Calculated properties

Within HSE, rhombohedral ordered CdS0.2Te0.8 (space group R3m, #160) (-1.6% strain applied along the [1-100] axis) is found to have a volume of 33.1 Å³ per atom.